Calculated properties

hexafluorobutadiene adsorbed on Si(111), with one CH3 on each top Si atom, coverage 0.87 per nm², intact
functional: RPBE-D3//r2SCAN+rVV10
remark: not checked against measurements
adsorption energy (negative if bound): -0.24 eV